First-principles data

We ran FDTD on cubic SrMoO$_{3}$ [Pm$\bar{3}$m] (wavelength: 1064, diameter: 100, height: 30) and found that its absorption efficiency Q$_{abs}$ at 1064 nm is 4.28, its λ$_{res}$ (disc) is 1036 nm and its on-resonance absorption efficiency factor of the disc is 4.63.